First-principles data

r2SCAN gives a neutral O vacancy (site 2 of 4) in VTaO4 (C2/m) (36-atom cell) an average outward movement of the atoms coordinating the defect site of 0.408 Å and a maximum host-atom displacement of 0.487 Å. r2SCAN predicts that a neutral copper vacancy (VCu) (site 1 of 3) in Sr<sub>2</sub>Cu<sub>4</sub>InGe<sub>3</sub> (strontium copper indium germanide) (P-4m2) (30-atom supercell) has an average outward movement of the atoms coordinating the defect site of 0.042 Å and a maximum host-atom displacement of 0.150 Å. r2SCAN predicts that a neutral gallium vacancy (VGa) in MnGaGe (manganese gallium germanide) (I4/mmm) (30-atom supercell) has an average outward movement of the atoms coordinating the defect site of -0.028 Å and a maximum host-atom displacement of 0.070 Å. r2SCAN predicts that neutral antisite rhodium on the nickel sublattice (RhNi) (site 2 of 2) in intermetallic FeRhNi<sub>6</sub> (P-6m2) (24-atom supercell) has an average outward movement of the atoms coordinating the defect site of 0.031 Å and a maximum host-atom displacement of 0.050 Å. PBEsol gives a neutral cobalt vacancy (VCo) (next to 12 Co) in intermetallic MnCo<sub>7</sub> (Fm-3m) (32-atom supercell) an average outward movement of the atoms coordinating the defect site of -0.037 Å and a maximum host-atom displacement of 0.037 Å. r2SCAN predicts that neutral antisite indium on the strontium sublattice (InSr) (5-fold site) in intermetallic Ba<sub>2</sub>Sr<sub>3</sub>In<sub>5</sub>Sn (P-6m2) (33-atom supercell) has an average outward movement of the atoms coordinating the defect site of -0.153 Å and a maximum host-atom displacement of 0.278 Å. r2SCAN gives neutral antisite molybdenum on the germanium sublattice (MoGe) (next to 2 Ge, 1 Mo and 5 Pd) in MoPd<sub>2</sub>Ge<sub>3</sub> (molybdenum palladium germanide) (Pmc2<sub>1</sub>) (24-atom supercell) an average outward movement of the atoms coordinating the defect site of 0.016 Å and a maximum host-atom displacement of 0.189 Å. r2SCAN predicts that a neutral ruthenium vacancy (Vac<sub>Ru</sub>) (site 1 of 2) in intermetallic VWRu<sub>6</sub> (P-6m2) (24-atom supercell) has an average outward movement of the atoms coordinating the defect site of -0.009 Å and a maximum host-atom displacement of 0.210 Å. r2SCAN predicts that a neutral S-on-Ag antisite in NaAgGa2S4 (I-4) (32-atom cell) has an average outward movement of the atoms coordinating the defect site of 0.067 Å and a maximum host-atom displacement of 0.402 Å. r2SCAN predicts that a neutral Ge vacancy in Sc4GeC2Bi (P-6m2) (32-atom cell) has an average outward movement of the atoms coordinating the defect site of 0.041 Å and a maximum host-atom displacement of 0.252 Å. r2SCAN gives neutral antisite selenium on the antimony sublattice (SeSb) in In<sub>3</sub>SbSe<sub>2</sub> (I4/mmm) (30-atom supercell) an average outward movement of the atoms coordinating the defect site of -0.033 Å and a maximum host-atom displacement of 0.060 Å. r2SCAN predicts that a neutral germanium vacancy (VGe) in Hf<sub>3</sub>Co<sub>4</sub>Ge<sub>2</sub>Si<sub>2</sub> (Immm) (33-atom supercell) has an average outward movement of the atoms coordinating the defect site of -0.038 Å and a maximum host-atom displacement of 0.102 Å.